Computed values

| crystal | system | theory | remark | activation energy of diffusion for the defect in the +1 charge state, 100–400 °C [eV] | log10 D_0 (cm²/s), q = +1, 100–400 °C |
|---|---|---|---|---|---|
| H at an interstitial site in low-density amorphous InGaZnO₄, ρ = 5.53 g cm⁻³ | model 2 (168 atoms/cell) | HSE06 + transition-state theory with r²SCAN prefactors | a learned potential made the glass; the activation energy is too high, to judge by measurements | 1.36 | -1.1 |